First-principles data

Q: What does r²SCAN give for tetragonal Ba₂Sc₂O₅ (space group P4/mmm, #123) (external pressure of 6 GPa)?
A: The cell volume per atom is 15 Å³/atom.